| Formula | Space group | System | experiment | Method | Result |
|---|---|---|---|---|---|
| L12 ZrRh3 | Pm-3m | +1.2% biaxial strain in the (111) plane | - | PET-MAD-S 1.6 (machine-learned potential) | lowest optical phonon frequency at Γ (imaginary shown as negative) 145.1 cm-1 |
| Sn2Na4Se3STe2 | P1, triclinic | - | - | GGA-PBEsol | lowest optical phonon frequency at Γ (imaginary shown as negative) 21.93 cm-1; average high-frequency dielectric constant 5.033; static refractive index n(0) averaged over directions 2.244 |
| Rh6Lu2YCa3 | Cmmm, orthorhombic | - | - | PET-OMat-S (machine-learned potential) | lowest optical phonon frequency at Γ (imaginary shown as negative) 71.53 cm-1 |
| Mg2In3GaO8 | R-3m | -1.2% biaxial strain in the (11-20) plane | - | r²SCAN | lowest optical phonon frequency at Γ (imaginary shown as negative) 88.87 cm-1; average high-frequency dielectric constant 3.619; static refractive index n(0) averaged over directions 1.902 |
| Mo3TaCN | Cm, monoclinic | - | - | GGA-PBEsol | lowest optical phonon frequency at Γ (imaginary shown as negative) 133.2 cm-1; λe-ph 0.598; electron mean free path at 300 K 3.989 nm |
| Co4Ca2B4ON | Cmmm, orthorhombic | +1.2% uniaxial strain along [100] | - | CHGNet 0.3.0 (machine-learned potential) | lowest optical phonon frequency at Γ (imaginary shown as negative) -140.5 cm-1 |
| scandium aluminate (ScAlO3) | P21/m, monoclinic | - | - | rigid-ion Morse (force field) | lowest optical phonon frequency at Γ (imaginary shown as negative) 129.9 cm-1 |
| IrLaH6 | R-3m, rhombohedral | -2.4% biaxial strain in the (11-20) plane | - | r²SCAN+D3(BJ) | lowest optical phonon frequency at Γ (imaginary shown as negative) 82.69 cm-1; average high-frequency dielectric constant 6.414; static refractive index n(0) averaged over directions 2.533 |
| Li5PS | P4/mmm, tetragonal | - | - | vdW-DF-cx | lowest optical phonon frequency at Γ (imaginary shown as negative) 179.2 cm-1 |
| Ba2MgS2Br2 | I4/mmm | +1% biaxial strain in the (100) plane | - | r²SCAN | lowest optical phonon frequency at Γ (imaginary shown as negative) 50.82 cm-1; average high-frequency dielectric constant 3.926; static refractive index n(0) averaged over directions 1.981 |
| Ga3InTe3S | P3m1, trigonal | -2% biaxial strain in the (0001) plane | - | rVV10 | lowest optical phonon frequency at Γ (imaginary shown as negative) 17.20 cm-1 |
| magnesium orthosilicate (Mg2SiO4) | P-3m1, trigonal | - | Mg2SiO4 (forsterite, Pnma): thermal conductivity = 3.3 W/(m K) (ceramic), thermal conductivity = 3 W/(m K) (ceramic, 298 K) | GGA-PBEsol | lowest optical phonon frequency at Γ (imaginary shown as negative) 145.2 cm-1; Tr(κL)/3 at 300 K 8.476 W/(m K); κ_lat ⊥ c at 300 K 5.950 W/(m K); lattice thermal conductivity in the c direction at 300 K 13.53 W/(m K); direction-averaged lattice contribution to the thermal conductivity at 300 K with every element isotopically pure 8.629 W/(m K) |